Computed values

With PBEsol on rescaled r2SCAN geometries, we obtain for P<sub>i</sub> in Pd (Fm-3m, no. 225) (at 1 bar P2, assuming no compound formation) (remark: not checked against measurements; run without spin, though r2SCAN would give the crystal moments; beyond the dilute limit, so only a formal value) a log10 of the phosphorus solubility (atoms per host atom) at 100 °C of 24.1, a log10 of the phosphorus solubility (atoms per host atom) at 400 °C of 11.1 and a log10 of the phosphorus solubility (atoms per host atom) at 800 °C of 5.2.